DFT results

Crystal & Symmetry & System & Theory & Remark & Result \\
\hline
MgB$_2$C$_2$ & Pnnm & under 15 GPa & DFT (r2SCAN) & - & lowest optical phonon at the zone centre (negative if imaginary) 177.6 cm⁻¹; mean lattice thermal conductivity at 300 K 69.00 W/(m K); mean lattice thermal conductivity at 300 K with a single isotope of each element 79.39 W/(m K) \\
Zr4V2CN5 & P3m1 & - & PET-OMAD-S (machine-learned potential) & - & formation energy -1.39 eV/atom \\
β-SeO$_2$ & - & +1.6% biaxial strain parallel to (001), zero out-of-plane strain & rVV10 & - & energy relative to the unstrained cell 2.058 meV/atom; mean in-plane stress, positive in tension 1.344 GPa \\
Y$_2$Pd$_2$CdHgGe$_4$ & C222 & - & hybrid DFT (HSE06) & - & formation energy -0.61 eV/atom \\
In$_2$Ga$_2$AlP$_5$ & Imm2 & - & DFT (PBEsol) & - & volume 22.1 Å³/atom \\
Sr$_4$Mg$_2$Sb$_3$As & Cm & - & hybrid DFT (HSE06) & - & calculated band gap 1.47 eV \\
Fe2Pd3Zn & P4/mmm & - & hybrid DFT (HSE06) & - & density of states within about 0.4 eV of the Fermi level 0.266 states/eV per atom; spin polarisation near the Fermi level -35.52 %; largest spin moment on one atom 3.535 μB \\
NiCu$_2$ & I4/mmm & fixed NiAu$_2$ cell & DFT (r2SCAN) & - & mean distance to the nearest neighbour 2.612 Å; mean distance from the Cu site to its 12 nearest neighbours 2.831 Å \\
TiMnRhPb & F-43m & - & DFT (r2SCAN) & without LO-TO splitting & highest zone-center phonon frequency 226 cm-1 \\
Pd$_4$Sn & P2/m & - & DFT (r2SCAN) & - & density of states within about 0.4 eV of the Fermi level 0.481 states/eV per atom \\
Ga4Al4TeSe7 & P3m1 & +2% uniaxial strain along [11-20] & r2SCAN+D3(BJ) & - & lattice constant a 3.795 Å; lattice constant c 32.55 Å; density 4.313 g/cm³; mean distance to the nearest neighbour 2.463 Å; shortest distance from Ga to its first shell of neighbours 2.421 Å; longest distance from Ga to its first shell of neighbours 2.596 Å \\
Rb$_3$Sc$_2$AlSb$_3$H$_3$ & R3 & - & DFT (LDA) & - & energy of mixing from RbScSbH and RbAlSbH in the P3m1 structure 17.40 meV/atom \\
Ba6Sr2CaZn3 & Cmm2 & - & hybrid DFT (HSE06) & - & density of states within about 0.4 eV of the Fermi level 1.005 states/eV per atom; shear modulus (Hill average) 8.65 GPa; Young's modulus (Hill average) 21.15 GPa; highest zone-centre vibration of the computed cell 122.0 cm⁻¹; Poisson's ratio (Hill average) 0.223; longitudinal speed of sound in a polycrystal 2.584 km/s \\
CrFeSe2 & P-4m2 & - & hybrid DFT (HSE06) & not the ground state; doubtful: it includes the strain energy of another functional's geometry & formation energy -0.19 eV/atom \\
La$_2$AgAuIn$_2$Ga$_4$ & C2 & +1.6% biaxial strain parallel to (001), zero out-of-plane strain & vdW-DF-C09 & - & density of states within about 0.2 eV of the Fermi level 0.319 states/eV per atom \\
ThSe2Cl2 & C2/m & -3% biaxial strain in the (001) plane & r2SCAN+D3(BJ) & - & lattice constant a 6.737 Å; lattice constant b 12.95 Å; lattice constant c 6.951 Å; density 5.373 g/cm³; mean distance to the nearest neighbour 2.599 Å; shortest distance from Cl to its first shell of neighbours 2.757 Å \\